triclinic MgAl2Si6O16 (space group #1); HSE06; calculated minimum vertical gap between the valence and conduction bands 6.67 eV; calculated band gap with SOC 6.67 eV
monoclinic Ti2SbS6 (space group #12); r2SCAN+rVV10; abs(C_Q) for Sb 31.2 MHz; highest Sb NQR frequency 9.17 MHz
Hf4ZrRh5 (space group P4/mmm); r2SCAN (remark: elastically unstable); theoretical density 12.6 g/cc
tetragonal Ca3YMg4 (space group #123); r2SCAN; Bader volume averaged over Ca sites 18.2 Å3; Bader volume averaged over Y sites 25.6 Å3; Bader volume averaged over Mg sites 40.7 Å3